{"formula": "Janus SnSSe", "sg": "P3m1", "case": "sheet, 3 layers", "xc": "SCAN", "remark": "doubtful", "VBM depth below vacuum [eV]": 6.67}
{"formula": "β-Ga2O3", "sg": "C2/m", "case": "(100) surface, 17.9 Å film", "xc": "DFT-LDA", "VBM depth below vacuum [eV]": 7.32}